First-principles data

- InAl4NAs4 [R3m], on the lattice of InGa4NAs4: PET-MAD-S 1.6 (machine-learned potential) lowest zone-centre optic mode frequency (negative when imaginary) 46.26 cm^-1
- Sc2N [R-3m, No. 166]: HSE06+D3(BJ) lowest zone-centre optic mode frequency (negative when imaginary) 63.66 cm^-1
- ZnMgGe2P4 [I-4, No. 82]: PBEsol lowest zone-centre optic mode frequency (negative when imaginary) 90.66 cm^-1
- B20 CoGe [P213, No. 198]: PBEsol lowest zone-centre optic mode frequency (negative when imaginary) 143.1 cm^-1
- SrCaAgP [F-43m]: r2SCAN lowest zone-centre optic mode frequency (negative when imaginary) 90.30 cm^-1
- ZnInGa3 [Cm]: r2SCAN lowest zone-centre optic mode frequency (negative when imaginary) 32.28 cm^-1
- Cd3HgTe4 [Amm2, No. 38]: HSE06 lowest zone-centre optic mode frequency (negative when imaginary) 23.94 cm^-1
- NiZr3O [Cmcm, No. 63], (001)-plane biaxial strain: +1%: r2SCAN lowest zone-centre optic mode frequency (negative when imaginary) 86.87 cm^-1